crystal  symmetry  system  functional  band gap by G0W0 from HSE06 with spin-orbit coupling [eV]  splitting of the conduction edge between the spins by G0W0 from HSE06 with spin-orbit coupling [eV]  margin from the conduction edge up to the lowest empty d level by G0W0 from HSE06 with spin-orbit coupling [eV]
Cu2MgO4  Fd-3m  start: HSE06  spin-polarised G₀W₀@HSE06 (with r2SCAN+U's spin-orbit coupling added)  2.59  3.35  0.00